First-principles data

Crystal & Symmetry & Case & Method & Result & expt. \\
\hline
orthorhombic BaS$_3$Th & #62 & - & r²SCAN & ΔE$_f$ -2.36 eV per atom & - \\
cubic Ga$_4$O$_{12}$ScY$_3$ & #206 & - & r²SCAN & ΔE$_f$ -3.04 eV per atom & - \\
Co3Bi2S2 & I213 & - & r2SCAN+rVV10 & cell volume per atom 17.5 Å³/atom & - \\
rhombohedral BCdHf & #166 & - & r²SCAN & magnetic moment 0.00 μ_B/atom & - \\
rhombohedral Ca$_4$Fe$_{14}$O$_{25}$ & #155 & - & r2SCAN+U & ΔE$_f$ -2.01 eV per atom & - \\
rhombohedral CaHf$_3$O$_7$ & #166 & (10-17) facet & r²SCAN & surface energy σ 0.86 J/m2 & - \\
hexagonal CGeHf$_2$ & #194 & - & r²SCAN & ΔE$_f$ -0.89 eV per atom & - \\
trigonal Al$_2$C$_2$Ca & #164 & - & evGW0 & theoretical band gap 1.96 eV & - \\
tetragonal LaPtRuSi$_2$ & #129 & - & r²SCAN & modulus of rigidity 68 GPa; Young's modulus of elasticity 177 GPa & - \\
orthorhombic BNZr$_4$ & #65 & - & r²SCAN & magnetic moment 0.00 μ_B/atom & - \\
L21 Ru$_2$SiV & - & - & r²SCAN & modulus of rigidity 149 GPa; Young's modulus of elasticity 378 GPa & - \\
hexagonal Ga$_4$N$_6$Zn$_3$ & #186 & - & r²SCAN & theoretical smallest valence-to-conduction band separation at the same k-point 0.43 eV & - \\
LaMo6Se4S4 & P1 & - & r²SCAN & B$_0$ 80 GPa & - \\
tetragonal O$_4$RbRe & #88 & - & r2SCAN+rVV10 & calculated density 5.14 g/cc; energy above the convex hull of competing phases -171 meV/atom; atomisation energy per atom 5.43 eV per atom & density 4.99 g/cm³ (H0_4) \\
CaLaScHfO6 & P21 & - & r²SCAN & calculated density 6.33 g/cc; energy above the convex hull of competing phases 5 meV/atom; atomisation energy per atom 7.08 eV per atom & - \\
orthorhombic LaOsRuSi$_2$ & #67 & - & r²SCAN & magnetic moment 0.00 μ_B/atom & - \\
monoclinic Ca$_5$Pt$_2$ & #15 & - & r²SCAN & modulus of rigidity 18 GPa; Young's modulus of elasticity 48 GPa & - \\
NiGe2 & P4/mbm & - & r²SCAN & magnetic moment 0.00 μ_B/atom & - \\
cubic Mn$_3$N$_4$V & #221 & - & r²SCAN & B$_0$ 219 GPa & - \\
monoclinic KNb$_3$Pb$_3$Sn$_2$Ti$_6$ & #12 & - & r2SCAN+rVV10 & modulus of rigidity 21 GPa; Young's modulus of elasticity 55 GPa & - \\
tetragonal Ge$_3$NiPr & #107 & (112) facet, spin polarization neglected & LDA & surface energy σ 1.04 J/m2 & - \\
orthorhombic BCY & #63 & - & PBEsol & weighted surface energy of the Wulff shape 1.25 J/m2; Wulff area ratio A$_{hkl}$/A$_{total}$ for the dominant form 77 %; ECS flatness 1.08; elongation of the equilibrium crystal habit 1.43; degree of sphericity of the equilibrium crystal habit 0.87; E$_f$ of a 5 nm nanoparticle -0.340 eV per atom & - \\
cubic Ag$_3$Ge$_5$P$_6$ & #217 & - & a fit to the RPA's screening (on r2SCAN's bands) & inverse screening length μ 1.26 Å⁻¹ & - \\
orthorhombic AsCa$_2$Ir & #38 & - & r2SCAN+rVV10 & modulus of rigidity 22 GPa; Young's modulus of elasticity 58 GPa & - \\
rhombohedral In$_2$Se$_3$ & #160 & - & r2SCAN+rVV10 & modulus of rigidity 16 GPa; Young's modulus of elasticity 41 GPa & - \\
NaCl-type CdTe & - & - & HSE06 & theoretical band gap 0.00 eV & CdTe (phase not stated): band gap 1.5 eV (bulk crystal) \\
orthorhombic O$_7$WY$_3$ & #63 & (011) facet & r2SCAN+U & E$_{ads}$ (H$_2$O, metal/metalloid ion site) -1.03 eV; E$_{ads}$ (NH$_3$, metal/metalloid ion site) -0.96 eV; adsorption energy difference (H$_2$O minus NH$_3$) at a metal or metalloid cation site -0.07 eV & - \\
Zr3Si2As4 & Pnma & - & r²SCAN & theoretical band gap 0.00 eV & - \\
orthorhombic FeIr$_5$La$_4$ & #55 & - & r²SCAN & calculated density 12.02 g/cc; energy above the convex hull of competing phases 38 meV/atom; atomisation energy per atom 6.28 eV per atom; density of states at the Fermi energy 0.60 per eV per atom & - \\
orthorhombic Cu$_2$NiTaTe$_4$ & #42 & - & r2SCAN+rVV10 & magnetic moment 0.12 μ_B/atom & - \\
orthorhombic O$_4$PtTi & #65 & - & r²SCAN & magnetic moment 0.00 μ_B/atom & - \\
Ga2AlTe3 & C2/m & Sb on Te's site & the study of a defect (r2SCAN+rVV10, along one configuration coordinate) & total Huang-Rhys (HR) factor of the defect centre 8.1; acceptor emission bandwidth at RT 0.24 eV & - \\